Computed values

HSE12 gives the (11-20) surface of Ga2Al2NP3 in P3m1 (5.5 Å film) a theoretical bandgap energy of 2.33 eV. HSE06 hybrid DFT gives a neutral Sc-on-Mg antisite (next to 10 Mg and 2 Sc) in Mg7Sc in I4/mmm (72-atom cell, Mg-rich) (remark: doubtful: it includes the strain energy of another functional's geometry) an E_form of 0.36 eV.